The reaction Mo(cht)(CO)3 → Mo(cht)(CO)2* + CO* (Mo(cht)(CO)3 = tricarbonyl(cycloheptatriene)molybdenum) at a full inhibitor layer of aniline (bound by aniline → C6H6N* + ½ H2; 2.7 per nm²) on clean (110) surface of tungsten (in-plane cell area 1.48 nm², pressure of the gas 10 Pa) was studied in transition-state theory on rev-vdW-DF2//r2SCAN+rVV10 (remark: not checked against measurements; from a constrained structure, not a true saddle; the product can fall back, so it assumes a further step that takes 1 s; with estimated vibrations), where its common logarithm of the net per-site reaction rate in s⁻¹ at 150 °C, competition from other reactions ignored equals 0.5, its common logarithm of the net per-site reaction rate in s⁻¹ at 250 °C, competition from other reactions ignored equals -3.1 and its common logarithm of the net per-site reaction rate in s⁻¹ at 350 °C, competition from other reactions ignored equals -5.5. The reaction O-H* + Ru(tmm)(CO)3 → O-Ru(CO)3(tmm·H)* (Ru(tmm)(CO)3 = tricarbonyl(trimethylenemethane)ruthenium) at a full inhibitor layer of (dimethylamino)trimethylsilane (bound by SiMe3(NMe2) + H* → SiC3H9* + C2H7N; 2.5 per nm²), less one molecule per cell, on OH-terminated α-cristobalite SiO₂(101) (single silanols, 4.9 OH/nm²) (in-plane cell area 1.63 nm², pressure of the gas 10 Pa) was studied in transition-state theory on optB88-vdW//r2SCAN+rVV10 (remark: not checked against measurements; the product can fall back, so it assumes a further step that takes 1 s; with estimated vibrations), where its common logarithm of the net per-site reaction rate in s⁻¹ at 150 °C, competition from other reactions ignored equals -5.0, its common logarithm of the net per-site reaction rate in s⁻¹ at 250 °C, competition from other reactions ignored equals -6.7 and its common logarithm of the net per-site reaction rate in s⁻¹ at 350 °C, competition from other reactions ignored equals -7.8. The reaction Ru(C6H6)* + H2 → RuH(C6H6·H)* on hydroxylated monoclinic ZrO2(-111), with 4.5 bridging OH per nm², carrying the product of Ru(C6H6)(chd) → Ru(C6H6)* + chd (in-plane cell area 1.33 nm², pressure of the gas 10 Pa) was studied in transition-state theory on optB88-vdW//r2SCAN+rVV10 (remark: not checked against measurements; a lower path may exist; the path runs on past a lower product; the product can fall back, so it assumes a further step that takes 1 s; with estimated vibrations), where its common logarithm of the net per-site reaction rate in s⁻¹ at 150 °C, competition from other reactions ignored equals -11.9, its common logarithm of the net per-site reaction rate in s⁻¹ at 250 °C, competition from other reactions ignored equals -11.8, its common logarithm of the net per-site reaction rate in s⁻¹ at 350 °C, competition from other reactions ignored equals -11.7 and its common logarithm of the net per-site reaction rate in s⁻¹ at 450 °C, competition from other reactions ignored equals -11.7. The reaction Ge-H* + MoO2Cl2 → Ge-MoO2Cl* + HCl on Ge(100)-(2×1), with one H on each dimer atom (1.28 nm² cell, gas at 10 Pa) was studied in transition-state theory on optB88-vdW//r2SCAN+rVV10 (remark: r2SCAN+rVV10 missed its lab check on sticking probabilities; with estimated vibrations), where its common logarithm of the net per-site reaction rate in s⁻¹ at 150 °C, competition from other reactions ignored equals -6.9, its common logarithm of the net per-site reaction rate in s⁻¹ at 250 °C, competition from other reactions ignored equals -5.5, its common logarithm of the net per-site reaction rate in s⁻¹ at 350 °C, competition from other reactions ignored equals -4.6 and its common logarithm of the net per-site reaction rate in s⁻¹ at 450 °C, competition from other reactions ignored equals -3.9. The reaction [C8H18O3P]* + HfCl4 → Cl* + [C8H18O3P]HfCl3* at a full inhibitor layer of octylphosphonic acid (bound by OctPO3H2 → PC8H18O3* + ½ H2; 5.7 per nm²) on clean (0001) surface of ruthenium (in-plane cell area 1.57 nm², pressure of the gas 10 Pa) was studied in transition-state theory on rev-vdW-DF2//r2SCAN+rVV10 (remark: not checked against measurements; a lower path may exist; from a constrained structure, not a true saddle; the final products' energy is unknown; the top may be a constrained point on the way into the layer; with estimated vibrations), where its common logarithm of the net per-site reaction rate in s⁻¹ at 150 °C, competition from other reactions ignored equals -44.0, its common logarithm of the net per-site reaction rate in s⁻¹ at 250 °C, competition from other reactions ignored equals -35.6 and its common logarithm of the net per-site reaction rate in s⁻¹ at 350 °C, competition from other reactions ignored equals -29.9. Within transition-state theory on optB88-vdW//r2SCAN+rVV10, the reaction [C3H4F3S]* + Ru(EtCp)2 → EtCp* + [C3H4F3S]Ru(EtCp) (Ru(EtCp)2 = bis(ethylcyclopentadienyl)ruthenium) at a full inhibitor layer of CF3C2H4SH (bound by CF3C2H4SH → C3H4SF3* + ½ H2; 5.6 per nm²) on bare (100) face of TiN (in-plane cell area 1.78 nm², pressure of the gas 10 Pa) (remark: not checked against measurements; from a constrained structure, not a true saddle; the final products' energy is unknown; with estimated vibrations) is found to have a common logarithm of the net per-site reaction rate in s⁻¹ at 150 °C, competition from other reactions ignored of -139.9, a common logarithm of the net per-site reaction rate in s⁻¹ at 250 °C, competition from other reactions ignored of -113.3 and a common logarithm of the net per-site reaction rate in s⁻¹ at 350 °C, competition from other reactions ignored of -95.2. Within transition-state theory on r2SCAN+rVV10, the reaction SiH2(NEt2)2 → C8H21N2Si* + H* (by C-H scission; SiH2(NEt2)2 = bis(diethylamino)silane) at a full inhibitor layer of butanethiol (bound by BuSH → C4H9S* + ½ H2; 6.1 per nm²), less one molecule per cell, on clean (111) surface of copper (in-plane cell area 1.48 nm², pressure of the gas 10 Pa) (remark: not checked against measurements; an unconfirmed saddle; assumes that the H is carried off; with estimated vibrations) is found to have a common logarithm of the net per-site reaction rate in s⁻¹ at 150 °C, competition from other reactions ignored of -20.1, a common logarithm of the net per-site reaction rate in s⁻¹ at 250 °C, competition from other reactions ignored of -16.8 and a common logarithm of the net per-site reaction rate in s⁻¹ at 350 °C, competition from other reactions ignored of -14.5. Within transition-state theory on optB88-vdW//r2SCAN+rVV10, the reaction Mo(CO)2(NO)* + H2 → MoH(CO)2(NO)* + H* (with that H on an atom that held the fragment) on β-Si3N4(0001) with 6.0 OH and 6.0 NH per nm², carrying the product of O-H* + Mo(MeCp)(CO)2(NO) → O-Mo(CO)2(NO)* + MeCpH (in-plane cell area 1.50 nm², pressure of the gas 10 Pa) (remark: not checked against measurements; the precursor's own reaction is doubtful; the product can fall back, so it assumes a further step that takes 1 s; the slab has a lower form; with estimated vibrations) is found to have a common logarithm of the net per-site reaction rate in s⁻¹ at 150 °C, competition from other reactions ignored of -19.5, a common logarithm of the net per-site reaction rate in s⁻¹ at 250 °C, competition from other reactions ignored of -17.7, a common logarithm of the net per-site reaction rate in s⁻¹ at 350 °C, competition from other reactions ignored of -16.5 and a common logarithm of the net per-site reaction rate in s⁻¹ at 450 °C, competition from other reactions ignored of -15.7.